[ωB97M-V/SMD//B3LYP-D4] aqueous-phase hydrolytic Si–Br bond scission facilitated by HF in the Si(SiH3)3–Br cluster representing a halogen-etched Si surface, associative attack at 1 molar etchant, with 3 more water molecules included explicitly (remark: this method missed its lab check; no saddle was found, so a constrained structure stands in for it): electronic energy ΔE of the first TS (formation of the silicon-oxygen bond) with the isolated reactants as zero = -30.3 kJ/mol
[ωB97M-V/SMD//B3LYP-D4] Ge-H bond cleavage of cluster GeH2(SiH3)-H (SiGe model) by OH⁻(aq) with N(CH3)4⁺(aq), microsolvated by 3 additional H2O, c(preassociated etchant) = 1 mol/L, direct path without an adduct (remark: this method missed its lab check; no saddle was found, so a constrained structure stands in for it): ΔE_elec(TS1), Ge–O forms and Ge–H breaks, referenced to separated reactants = 74.2 kJ/mol
[ωB97M-V/SMD//B3LYP-D4] cleavage of the Si–Ge bond by aqueous F⁻ in the SiH2(OH)-GeH3 cluster model of SiGe, associative attack at 1 molar etchant, with 3 more water molecules included explicitly (remark: this method missed its lab check; no saddle was found, so a constrained structure stands in for it): electronic energy ΔE of the first TS (formation of the silicon-fluorine bond) with the isolated reactants as zero = -36.8 kJ/mol
[ωB97M-V/SMD//B3LYP-D4] aqueous cleavage of the Si-H bond of SiF3-H by F⁻ with NH4⁺, 3 additional explicit water molecules, 1 M preassociated etchant, associative pathway (remark: this method missed its lab check; no saddle was found, so a constrained structure stands in for it): electronic energy ΔE of the first TS (formation of the silicon-fluorine bond) with the isolated reactants as zero = -21.0 kJ/mol
[ωB97M-V/SMD//B3LYP-D4] Ge–Si bond cleavage in Ge(SiH3)(OH)2-SiH3 (a cluster model of SiGe) by HF2⁻ in aqueous solution, associative attack at 1 molar etchant, with 6 more water molecules included explicitly (remark: this method missed its lab check; no saddle was found, so a constrained structure stands in for it): electronic energy ΔE of the first TS (formation of the germanium-fluorine bond) with the isolated reactants as zero = 8.9 kJ/mol
[ωB97M-V/SMD//B3LYP-D4] In(OH)2(H2O)-AsH2 + H2O2 reaction in water (In–As bond oxidation, cluster model of InAs), cluster-continuum, 1 added explicit waters, etchant at 1 M, stepwise oxidative path (remark: this method missed its lab check; probably too high, as this functional overestimates saddles with a long O-O bond; includes the metal's uptake of water; the metal may hold too few waters): electronic energy of the first transition state relative to the separated reactants (As-O forms and O-O breaks) = 84.3 kJ/mol
[ωB97M-V/SMD//B3LYP-D4] Si-H bond cleavage in Si(OSiH3)3-H (cluster model of Si native oxide) by aqueous OH⁻, associative attack at 1 molar etchant, with 3 more water molecules included explicitly (remark: this method missed its lab check): TS1 electronic energy relative to infinitely separated reactants (Si-O bond forming, H transferring) = -21.1 kJ/mol, relative electronic energy of TS3 (H transfer, separated reactants set to zero) = -37.5 kJ/mol
[ωB97M-V/SMD//B3LYP-D4] hydrolytic cleavage of the silicon–oxygen bond of the SiO2 model compound SiF3-OSi(OSiH3)3 facilitated by aqueous H3PO4, associative attack at 1 molar etchant, with 3 more water molecules included explicitly (remark: this method missed its lab check; no saddle was found, so a constrained structure stands in for it): electronic energy ΔE of the first TS (formation of the silicon-oxygen bond) with the isolated reactants as zero = -39.8 kJ/mol
[ωB97M-V/SMD//B3LYP-D4] Si-H bond cleavage in Si(OSiH3)2(SiH3)-H (cluster model of Si native oxide) by aqueous NH2O⁻, associative attack at 1 molar etchant, with 3 more water molecules included explicitly (remark: this method missed its lab check; no saddle was found, so a constrained structure stands in for it): electronic energy ΔE of the first TS (formation of the silicon-oxygen bond) with the isolated reactants as zero = -30.2 kJ/mol
[ωB97M-V/SMD//B3LYP-D4] aqueous cleavage of the Si-As bond of SiF3-AsH2 (a cluster model of arsenic-doped silicon) by F⁻, associative attack at 1 molar etchant, with 3 more water molecules included explicitly (remark: this method missed its lab check; no saddle was found, so a constrained structure stands in for it): electronic energy ΔE of the first TS (formation of the silicon-fluorine bond) with the isolated reactants as zero = -23.0 kJ/mol
[ωB97M-V/SMD//B3LYP-D4] aqueous oxidation of the Si-Si bond of SiH(NH2)2-SiH3 (a cluster model of silicon-rich nitride) by H2O2, 3 more waters included explicitly, 1 mol dm⁻³ etchant, oxidation proceeds stepwise (remark: this method missed its lab check; no saddle was found, so a constrained structure stands in for it): electronic energy ΔE of the first TS (formation of the silicon-oxygen bond) with the isolated reactants as zero = 5.8 kJ/mol
[ωB97M-V/SMD//B3LYP-D4] the aqueous cleavage of the Ge-Ge bond of Ge(OH)-Ge at a corner of a ten-atom cage cut from germanium and capped with H, as on a (111) face (a cluster model of germanium) by F⁻, 3 further explicit waters, etchant at 1 mol/L, direct path with no adduct (remark: this method missed its lab check; no saddle was found, so a constrained structure stands in for it): electronic energy of the first transition state relative to the separated reactants (Ge-F forms and Ge-Ge breaks) = 42.4 kJ/mol